According to r²SCAN+rVV10, NbOI2Br in C2, No. 5 has an energy above hull of 2 meV/atom, a cohesive energy of 4.13 eV/atom, a density of 4.94 g/cm³ and a formation energy with spin-orbit coupling of -1.323 eV/atom. At the r²SCAN+U shifted to the HSE06 gap level, Fe2V2O7 in C2/m shows a calculated onset above band gap of 0.17 eV, an onset of direct absorption at 10 per μm of 2.70 eV, a direct absorption at 589 nm of 0.65 per μm and an efficiency of an ideal solar cell 0.5 μm thick by direct absorption of 24.3 %. According to r²SCAN, SrAu2Al in Pnma, No. 62 has a quadrupole coupling size (Al) of 7.33 MHz and a highest NQR line (Al) of 2.20 MHz. At the r²SCAN level, YNiAl5 in P4/mmm, No. 123 shows a formation energy of -0.48 eV/atom.